Computed values

thermal atomic layer deposition of Pt on Pt(111) from Pt(CH3)2(CO)2 and H2, with Pt(CH3)2(CO)2 dosed first, doses: 10 Pa for 2 s then 100 Pa for 10 s, with 5 s purges; a mean-field microkinetic model on RPBE//rev-vdW-DF2 (worse than guessing on published processes) (remark: this model missed its lab check; the model has no sink for the precursor's carbon, so any that stays limits growth; saturation is unsure, as dense layers rebuild the surface; self-limited growth, with solid C favoured); net growth per cycle (GPC) of Pt at 100 °C 1.3 atoms/nm²; net growth per cycle (GPC) of Pt at 200 °C 2.4 atoms/nm²; net growth per cycle (GPC) of Pt at 300 °C 2.5 atoms/nm²; net growth per cycle (GPC) of Pt at 400 °C 2.7 atoms/nm²